Computed values

* GaS, sheet: PBEsol electron affinity 3.77 eV
* ordered W0.5Mo0.5O2, ultrathin sheet: HSE06@PBE electron affinity 4.91 eV
* vanadium chromium chloride VCrCl6, ultrathin sheet, -0.5% in-plane uniaxial strain perpendicular to the shortest lattice vector: PBE electron affinity 5.89 eV
* Hf2TiSnS8, sheet, +0.5% uniaxial strain in its plane, at right angles to a shortest lattice vector: PBE electron affinity 5.66 eV
* Mo2 S4 Se1 Te1 W1, ultrathin sheet: PBE (remark: doubtful) electron affinity 3.56 eV
* Sb2S3, sheet: PBEsol electron affinity 4.25 eV
* SnBi2Te4, sheet: r2SCAN+SOC electron affinity 4.99 eV
* Bi1 Sb1 Se3, ultrathin sheet: HSE06@PBE (remark: doubtful) electron affinity 4.79 eV
* GeSe (germanium selenide), ultrathin sheet, in-plane εxx = εyy = -1.5%: HSE06@PBE electron affinity 3.07 eV
* F12 Mn1 Sb2, ultrathin sheet, +1.5% in-plane uniaxial strain perpendicular to the shortest lattice vector: r2SCAN electron affinity 5.65 eV
* InSe (indium monoselenide), ultrathin sheet, in-plane εxx = εyy = +1%: r2SCAN+D4 electron affinity 4.35 eV
* Bi2S3, sheet, on the lattice of Bi2Se3: revPBE+D3 electron affinity 5.54 eV
* ordered W0.5Mo0.5S2, ultrathin sheet: LAK electron affinity 4.05 eV
* ordered WS0.5Se1.5, ultrathin sheet, +2% in-plane uniaxial strain perpendicular to the shortest lattice vector: HSE06@PBE (remark: doubtful) electron affinity 3.32 eV
* GeSb2Te4 (GST124), ultrathin sheet, -0.5% in-plane uniaxial strain perpendicular to the shortest lattice vector: PBEsol (remark: doubtful) electron affinity 4.15 eV
* SnSe, sheet, -2% biaxial strain in its plane: PBEsol (remark: doubtful: the k-points may have missed a band edge, or a crossing of bands) electron affinity 3.35 eV
* ordered InSe0.5S0.5, ultrathin sheet, in-plane εxx = εyy = +2.4%: MS2 (remark: doubtful) electron affinity 4.60 eV
* MoSSe, sheet, +2% biaxial strain in its plane: PBE+SOC (remark: doubtful) electron affinity 3.90 eV
* ordered GaSe0.5S0.5, ultrathin sheet: LDA (remark: doubtful) electron affinity 3.92 eV
* tin platinum selenide SnPtSe4, ultrathin sheet: PBE electron affinity 4.66 eV
* GeS (germanium monosulfide), ultrathin sheet: PBE (remark: doubtful: it relaxed to a cell whose proportions differ from the given one's by over 8%) electron affinity 3.34 eV
* Se1 Te1 W1, ultrathin sheet: HSE06@PBE electron affinity 3.09 eV
* InGaSSe, sheet: HSEsol electron affinity 4.47 eV
* Ga3 Se1 Te2, ultrathin sheet, in-plane εxx = εyy = +4.5%: LDA (remark: doubtful) electron affinity 4.27 eV
* Cl2 In1 Te2 Y1, ultrathin sheet: PBEsol (remark: doubtful) electron affinity 3.93 eV
* InS (indium monosulfide), ultrathin sheet, uniaxial strain εxx = -2.4%, x ∥ shortest lattice vector: PBE+D3(BJ)+SOC electron affinity 4.26 eV
* Br6 Ge1 Zn1, ultrathin sheet, at the lattice parameters of CdGeBr6: PBEsol electron affinity 5.51 eV
* Bi2Te3 (bismuth telluride), ultrathin sheet: HSE06@PBE electron affinity 4.15 eV
* Ge1 S2 Se2 Sn1, ultrathin sheet, uniaxial strain εxx = +1.2%, x ∥ shortest lattice vector: LDA electron affinity 5.88 eV
* Cd2ZnCl6, sheet: PBE+D3 electron affinity 3.93 eV
* Ga2 In2 Se1 Te5, ultrathin sheet: HSE06 (remark: doubtful) electron affinity 3.75 eV
* lead bismuth telluride PbBi2Te4, ultrathin sheet: vdW-DF2 electron affinity 4.81 eV